Computed values

cubic tantalum carbide, complex formed by substitutional tungsten on the tantalum site and the tantalum vacancy (W(Ta)–V(Ta)), in the most stable geometry along its diffusion pathway; RPBE (remark: a rival form or path lies close; not checked against measurements); relaxation volume ΔV_rel -4.1 Å³
the aqueous cleavage of the B-O bond of B(OH)2-OSi(OH)3 (a cluster model of borosilicate glass) by F⁻, 2 further explicit waters, etchant at 1 mol/L, associative path; r²SCAN-D4/SMD//B3LYP-D4 (remark: this method missed its lab check; the change with temperature is unreliable); log10(k_Eyring/s⁻¹) per bond at 80 °C with 1 mol/L etchant 2.8